First-principles data

Calculations on a Cu_Ti center in rutile (TiO2) (charge -1, spin 1, about D2h symmetry, nucleus: Ti with 6 O at 1.92 to 2.04 Å, 3.52 Å from the atom with the most spin, mean of 4 alike) with DD-PBE0 on HSE06 geometries (remark: not checked against measurements) yield a quadrupole coupling eQVzz/h of ⁴⁷Ti of -15.0 MHz.